First-principles data

Q: What does r2SCAN meta-GGA give for KRbCrH5 (Pmmm) (remark: not the ground state; doubtful)?
A: The electron effective mass is 0.77 m_e.

Q: What does HSE06 hybrid DFT give for orthorhombic As4Ga5InNP (No. 25)?
A: The electron effective mass is 0.07 m_e.

Task: estimate the r2SCAN meta-GGA result for CaH4S2Br2 (C2/m).
Answer: electron effective mass 0.81 m_e

Q: What does HLE16 give for rhombohedral Ge2O3 (No. 148)?
A: The electron effective mass is 1.23 m_e.

Task: estimate the DFT (PBEsol) result for monoclinic AgI4Rb2Tl (No. 10).
Answer: electron effective mass 0.41 m_e

Q: What does r2SCAN meta-GGA give for triclinic Ge7Si4Sn (No. 1) (remark: doubtful)?
A: The electron effective mass is 0.27 m_e.

Q: What does DFT-LDA give for rhombohedral ClLi4N (No. 166) (-0.5% biaxial strain in the (0001) plane)?
A: The electron effective mass is 0.41 m_e.

Task: estimate the r2SCAN meta-GGA result for tetragonal Br5In2K3 (No. 139).
Answer: electron effective mass 0.36 m_e

Q: What does r2SCAN meta-GGA give for Cd2Hg3Zn3S8 (P3m1)?
A: The electron effective mass is 0.12 m_e.

Task: estimate the HSE06 hybrid DFT result for monoclinic GaLuSe2 (No. 6).
Answer: electron effective mass 0.16 m_e

Task: estimate the rVV10 result for monoclinic Bi8S3Te9 (No. 6).
Answer: electron effective mass 0.23 m_e

Task: estimate the r2SCAN meta-GGA result for cubic BaBiHgNa (No. 216).
Answer: electron effective mass 0.19 m_e

Task: estimate the GAM result for orthorhombic AgBaLuSe3 (No. 63).
Answer: electron effective mass 0.63 m_e

Task: estimate the HSE06 hybrid DFT result for orthorhombic BeCd4Se3Te2 (No. 44).
Answer: electron effective mass 0.13 m_e

Task: estimate the DFT-LDA result for monoclinic Cd3Mg2Se2Te4Zn (No. 5).
Answer: electron effective mass 0.08 m_e

Task: estimate the DFT (PBEsol) result for orthorhombic Cd2O4Zr (No. 74).
Answer: electron effective mass 0.30 m_e

Q: What does DFT-LDA give for cubic perovskite CsHgF3 (Pm-3m) (-1.2% biaxial strain in the (111) plane)?
A: The electron effective mass is 0.32 m_e.

Q: What does DFT (PBEsol) give for CaCdBi2S4Br2 (C2/m) (remark: doubtful)?
A: The electron effective mass is 0.37 m_e.

Q: What does LMBJ give for cubic AuGaTi (No. 216)?
A: The electron effective mass is 0.84 m_e.

Q: What does optB88-vdW give for monoclinic HfPt2Se5Te (No. 8) (remark: doubtful)?
A: The electron effective mass is 0.83 m_e.

Q: What does r²SCAN-L give for tetragonal K2N4TiW (No. 82)?
A: The electron effective mass is 0.80 m_e.

Q: What does DFT (PBEsol) give for monoclinic Al2Na2SSe3 (No. 5)?
A: The electron effective mass is 0.23 m_e.

Task: estimate the WC result for orthorhombic Br4Na2Pb (No. 65).
Answer: electron effective mass 0.55 m_e

Q: What does r²SCAN+D4 give for LiSrTlCl6 (P312)?
A: The electron effective mass is 0.63 m_e.